Computed values

The (110) surface of Ru₂Pt intermetallic (C2/m, monoclinic) (t_film = 7.8 Å) was studied in SevenNet-l3i5 (machine-learned potential), where its surface energy σ equals 2.39 J m⁻².
the molybdenum tantalum sulfide MoTaS₄ (P6̄m2, hexagonal) was studied in PBEsol, where its N(E) within ~0.4 eV of E_F equals 0.332 states/eV per atom.
A freestanding sheet of ScSbSe₂Te (R3m, rhombohedral) (1L) was studied in LDA (remark: doubtful), where its CBM depth below vacuum equals 4.91 eV.
the elemental silicon(111) surface (9.4-Å-thick slab passivated with hydrogen) was studied in LDA (VWN), where its calculated min. direct gap equals 1.712 eV. Experimentally, bulk Si (Fd-3m) has a smallest direct gap of 3.37 eV (0 K, at Gamma point).
TaW₃Mo intermetallic (Fmm2, orthorhombic) was studied in PET-OMat-S (machine-learned potential) (remark: without LO-TO splitting), where its maximum zone-center phonon frequency (no LO-TO splitting) equals 225 cm-1.
Within LDA, the (0001) surface of SiGe (R-3m) (12.9 Å film, hydrogen-capped) is found to have a surface formation energy with respect to the bulk and H₂ molecules of 0.157 J m⁻².
Within MACE-MPA-0 (machine-learned potential), Al₄SbAs₃ (P4̄3m, cubic) is found to have a volume per atom of 24.7 Å³/atom.
ZnTlY₃As₂P₂ (Cmm2, orthorhombic) was studied in PET-OMat-S (machine-learned potential), where its volume per atom equals 31.6 Å³/atom.
The (110) surface of scandium indium nitride Sc₃InN₄ (P4/mmm, tetragonal) (t_film = 9.1 Å) was studied in HSE06+D3(BJ)-ATM, where its CBM depth below vacuum equals 2.40 eV.
Within PBE, a neutral O vacancy (next to 2 Ge and 1 Si) in SnGe2SiO8 (Cmm2) (24-atom cell) is found to have an average outward relaxation of the first-neighbor shell around the defect of 0.046 Å and a maximum displacement of a host atom from its unrelaxed position of 0.526 Å.
Within PBEsol, the neutral As vacancy (next to 2 Al and 2 Ga) in gallium aluminum arsenide Ga₃AlAs₄ (Amm2, orthorhombic) (supercell of 32 atoms) (remark: doubtful) is found to have a net magnetic moment of the simulation cell (spin only) of 0.221 Bohr magnetons and a max. atomic spin moment m_s of 0.024 Bohr magnetons.
SrMgHf2O6 (I-42m) was studied in PBEsol, where its ΔE_f equals -3.27 eV/atom.